## Pd$_{2}$KH$_{4}$ in I4/mmm, tetragonal
r2SCAN+rVV10 results
spin polarization P of the electric current (P < 0 for minority spin): 0.0 %
root mean square Fermi velocity: 7.42 10⁵ m/s
lowest intraband plasma frequency over all polarization directions: 0.51 eV
ρλ product: 19.9 10⁻¹⁶ Ω m²
minimum ρλ over the transport axes: 13.4 10⁻¹⁶ Ω m²
highest ρλ among the transport axes: 846.0 10⁻¹⁶ Ω m²

## Pd$_{2}$Te$_{2}$I in P$\bar{3}$m1, trigonal
r2SCAN+rVV10 results
spin polarization P of the electric current (P < 0 for minority spin): 0.0 %
root mean square Fermi velocity: 5.13 10⁵ m/s
lowest intraband plasma frequency over all polarization directions: 3.54 eV
ρλ product: 14.7 10⁻¹⁶ Ω m²
minimum ρλ over the transport axes: 12.9 10⁻¹⁶ Ω m²
highest ρλ among the transport axes: 20.4 10⁻¹⁶ Ω m²

## SrPt3P in P4/nmm
DFT-r2SCAN results
spin polarization P of the electric current (P < 0 for minority spin): 0.0 %
lowest intraband plasma frequency over all polarization directions: 3.45 eV
largest plasma energy ħω_p along any direction: 4.04 eV
ρλ product: 18.4 10⁻¹⁶ Ω m²
minimum ρλ over the transport axes: 14.1 10⁻¹⁶ Ω m²
highest ρλ among the transport axes: 21.8 10⁻¹⁶ Ω m²

## Bi$_{4}$Ti$_{3}$Ca in Fmmm, orthorhombic
DFT-r2SCAN results
spin polarization P of the electric current (P < 0 for minority spin): 0.0 %
lowest intraband plasma frequency over all polarization directions: 0.56 eV
largest plasma energy ħω_p along any direction: 2.96 eV
ρλ product: 34.5 10⁻¹⁶ Ω m²
minimum ρλ over the transport axes: 23.3 10⁻¹⁶ Ω m²
highest ρλ among the transport axes: 589.7 10⁻¹⁶ Ω m²

## D022 Pd$_{3}$Nb in I4/mmm, tetragonal
r2SCAN+rVV10 results
spin polarization P of the electric current (P < 0 for minority spin): 0.0 %
root mean square Fermi velocity: 5.18 10⁵ m/s
lowest intraband plasma frequency over all polarization directions: 3.67 eV
ρλ product: 13.3 10⁻¹⁶ Ω m²
minimum ρλ over the transport axes: 11.6 10⁻¹⁶ Ω m²
highest ρλ among the transport axes: 19.2 10⁻¹⁶ Ω m²

## Hf$_{2}$SiAs$_{3}$ in P$\bar{4}$m2, tetragonal
DFT-r2SCAN results
spin polarization P of the electric current (P < 0 for minority spin): 0.0 %

## Pt$_{3}$Nb in P2$_{1}$/m, monoclinic
DFT-r2SCAN results
spin polarization P of the electric current (P < 0 for minority spin): 0.0 %
lowest intraband plasma frequency over all polarization directions: 2.11 eV
largest plasma energy ħω_p along any direction: 3.42 eV
ρλ product: 24.1 10⁻¹⁶ Ω m²
minimum ρλ over the transport axes: 16.5 10⁻¹⁶ Ω m²
highest ρλ among the transport axes: 39.2 10⁻¹⁶ Ω m²

## PtBaP in P6$_{3}$/mmc, hexagonal
DFT-r2SCAN results
spin polarization P of the electric current (P < 0 for minority spin): 0.0 %
lowest intraband plasma frequency over all polarization directions: 1.24 eV
largest plasma energy ħω_p along any direction: 5.62 eV
ρλ product: 15.5 10⁻¹⁶ Ω m²
minimum ρλ over the transport axes: 10.9 10⁻¹⁶ Ω m²
highest ρλ among the transport axes: 108.2 10⁻¹⁶ Ω m²

## Cu$_{2}$Ti$_{2}$CsAs$_{4}$ in C222, orthorhombic
DFT-r2SCAN results
spin polarization P of the electric current (P < 0 for minority spin): 0.0 %
lowest intraband plasma frequency over all polarization directions: 0.37 eV
largest plasma energy ħω_p along any direction: 1.74 eV
ρλ product: 50.3 10⁻¹⁶ Ω m²
minimum ρλ over the transport axes: 34.5 10⁻¹⁶ Ω m²
highest ρλ among the transport axes: 467.6 10⁻¹⁶ Ω m²

## CsAu2Zn in R-3m
r2SCAN+rVV10 results
spin polarization P of the electric current (P < 0 for minority spin): 0.0 %
root mean square Fermi velocity: 9.32 10⁵ m/s
lowest intraband plasma frequency over all polarization directions: 1.51 eV
ρλ product: 22.7 10⁻¹⁶ Ω m²
minimum ρλ over the transport axes: 16.1 10⁻¹⁶ Ω m²
highest ρλ among the transport axes: 123.0 10⁻¹⁶ Ω m²

## Cu3Au-type PbPd$_{3}$
DFT-r2SCAN results
spin polarization P of the electric current (P < 0 for minority spin): 0.0 %

## SnV$_{3}$ in Pm$\bar{3}$n, cubic
DFT-r2SCAN results
spin polarization P of the electric current (P < 0 for minority spin): 0.0 %
lowest intraband plasma frequency over all polarization directions: 0.48 eV
largest plasma energy ħω_p along any direction: 0.48 eV
ρλ product: 252.3 10⁻¹⁶ Ω m²
minimum ρλ over the transport axes: 252.3 10⁻¹⁶ Ω m²
highest ρλ among the transport axes: 252.3 10⁻¹⁶ Ω m²